[PBE+D3(BJ)] Na3LiCl4 (Pm-3m) (remark: doubtful: the cell and its end members may not have kept one structure): E_mix (ref. NaCl and LiCl, both Fm-3m) = 28.01 meV per atom
[DFT-PBE] scandium lead niobium oxide (ScPb2NbO6) (Amm2), O-site N (N_{O}) (next to 1 Nb, 1 Pb and 1 Sc), doped with 8.33% nitrogen: unit-cell parameter a = 8.221 Å, lattice constant b = 5.873 Å, c-axis lattice parameter = 5.997 Å, average distance from the dopant site to its 3 nearest neighbors = 2.212 Å, per-atom volume change ΔV/V0 = 0.663 %
[DFT-PBE] intermetallic PdBi (P63/mmc), Bi-site Cd (Cd_{Bi}), 1 out of 16: unit-cell parameter a = 4.309 Å, c-axis lattice parameter = 5.740 Å, average distance from the dopant site to its 6 nearest neighbors = 2.855 Å, per-atom volume change ΔV/V0 = -0.768 %
[DFT-PBE] PtNiCuZn (Pmm2), (110) surface, 6.5 Å film (remark: doubtful): electronic DOS in a window of about ±0.2 eV centered on the Fermi energy = 0.749 states/eV per atom
[DFT-PBEsol] Pb2SSe (R-3m), neutral Se on the S site (Se_{S}), 28 atoms per supercell: calculated gap between the highest occupied and lowest unoccupied levels = 0.088 eV
[DFT-PBEsol] CoAgCu2 (P3m1): electronic DOS in a window of about ±0.4 eV centered on the Fermi energy = 0.717 states/eV per atom, spin polarisation in the vicinity of the Fermi level = -55.25 %, maximum local spin moment = 1.706 μ_B
[DFT-PBEsol] ThSbSe (P4/nmm), neutral vacancy on the Se sublattice (V_{Se}), 24 atoms per supercell: electronic DOS in a window of about ±0.4 eV centered on the Fermi energy = 0.646 states/eV per atom
[PET-OMat-S (machine-learned potential)] Ga2Al2As3P (Fmm2): aggregate shear-wave velocity VS = 3.183 km s⁻¹, θD^el = 370.1 K
[optB86b-vdW] HfWCN (P31m): electronic DOS in a window of about ±0.4 eV centered on the Fermi energy = 0.371 states/eV per atom
[LAK] TaNbP2O10 (P4mm) (remark: doubtful): orientationally averaged effective hole mass (harmonic average) = 1.906 mₑ
[DFT (LDA)] Fe2Ni2Tl2TeS3 (C2) (remark: not the ground state): electronic DOS in a window of about ±0.4 eV centered on the Fermi energy = 0.729 states/eV per atom, spin polarisation in the vicinity of the Fermi level = 13.11 %, maximum local spin moment = 1.644 μ_B
[vdW-DF-cx] Ruddlesden-Popper Ba2ZrO4 (I4/mmm), (001) surface plane, 13.4 Å slab: ionisation energy = 3.3 eV